1. Cu2CoTiSe4 (space group I-42m, No. 121): PET-OMat-S (machine-learned potential) arithmetic mean of the Voigt and Reuss shear moduli 12.21 GPa, Young's modulus (Voigt–Reuss–Hill average) 34.56 GPa, elastic tensor component C11 79.64 GPa, elastic tensor component C12 65.13 GPa, elastic tensor component C13 62.19 GPa, elastic tensor component C33 75.82 GPa
2. MgAl2P2 (space group P63/mmc, No. 194): PBEsol+D3 arithmetic mean of the Voigt and Reuss shear moduli 46.67 GPa, Young's modulus (Voigt–Reuss–Hill average) 116.7 GPa, elastic tensor component C11 151.9 GPa, elastic tensor component C12 42.66 GPa, elastic tensor component C13 39.39 GPa, elastic tensor component C33 152.8 GPa
3. CoPd3Au2Sn8 (space group Pm, No. 6): PET-OMat-S (machine-learned potential) arithmetic mean of the Voigt and Reuss shear moduli 23.26 GPa, Young's modulus (Voigt–Reuss–Hill average) 63.39 GPa, Voigt-Reuss-Hill Poisson ratio ν_VRH 0.362, vL (polycrystal) 3.406 km/s, polycrystalline transverse sound velocity 1.583 km/s, Debye temperature from elastic constants 189.4 K
4. FeAu2Ga (space group Fm-3m, No. 225): PET-OMat-S (machine-learned potential) (remark: not the ground state) arithmetic mean of the Voigt and Reuss shear moduli 14.65 GPa, Young's modulus (Voigt–Reuss–Hill average) 42.18 GPa, elastic tensor component C11 152.8 GPa, elastic tensor component C12 82.14 GPa, elastic tensor component C13 114.2 GPa, elastic tensor component C33 120.3 GPa